Computed values

Compound & Space group & Method & Lowest ω_opt(Γ) (< 0 if imaginary) [cm⁻¹] & ρ_ab (phonon-limited, 300 K) [μΩ-cm] & c-axis electron-phonon resistivity at 300 K [μΩ-cm] & λ_ep & Mean free path of electrons at 300 K [nm] & lab value \\
\hline
TaW4 & I4/mmm, #139 & DFT-PBEsol & 106.8 & 3.981 & 4.539 & 0.142 & 31.68 & Ta0.2W0.8 (alloy, Im-3m): resistivity = 10.5 μΩ cm (polycrystal, powder metallurgy, read from smoothed curve) \\
Mo6IrCu & P4/mmm & DFT-PBEsol & 118.8 & 15.73 & 19.18 & 0.681 & 4.448 & - \\